Calculated properties

With DFT (r2SCAN), we obtain for tetragonal CaLaPd5Sb2 (space group No. 123) a states at Fermi level with spin-orbit coupling of 0.22 per eV per atom.
Calculations on orthorhombic HfNiAl3 (space group No. 62) with DFT (r2SCAN) yield a states at Fermi level with spin-orbit coupling of 0.36 per eV per atom and a cohesive energy with spin-orbit coupling of 4.80 eV/atom.
Calculations on BaEuHgTe3 (space group Cmcm) with r2SCAN+rVV10 yield a states at Fermi level with spin-orbit coupling of 0.40 per eV per atom.
Calculations on HfTa3N6 (space group P21/m) with DFT (r2SCAN) yield a states at Fermi level with spin-orbit coupling of 0.21 per eV per atom and a cohesive energy with spin-orbit coupling of 7.10 eV/atom.
With DFT (r2SCAN), we obtain for Zr2WCo3 (space group R-3m) a states at Fermi level with spin-orbit coupling of 0.71 per eV per atom and a cohesive energy with spin-orbit coupling of 5.57 eV/atom.
With DFT (r2SCAN), we obtain for orthorhombic Sr2Au3P (space group No. 25) a states at Fermi level with spin-orbit coupling of 0.30 per eV per atom.
Calculations on cubic TiNiPdSn (space group No. 216) with DFT (r2SCAN) yield a states at Fermi level with spin-orbit coupling of 0.58 per eV per atom.
With r2SCAN+rVV10, we obtain for cubic La3Pd3Te4 (space group No. 220) a states at Fermi level with spin-orbit coupling of 0.74 per eV per atom.
With DFT (r2SCAN), we obtain for triclinic Zr6Pd5Pt (space group No. 2) a states at Fermi level with spin-orbit coupling of 0.76 per eV per atom.
With r2SCAN+rVV10, we obtain for SnSb2Te4 (space group R-3m) a states at Fermi level with spin-orbit coupling of 0.001 per eV per atom.
Calculations on orthorhombic LaCuSn2 (space group No. 63) with DFT (r2SCAN) yield a states at Fermi level with spin-orbit coupling of 0.25 per eV per atom.
With DFT (r2SCAN), we obtain for Pd4CuSn (space group C2/m) a states at Fermi level with spin-orbit coupling of 0.39 per eV per atom.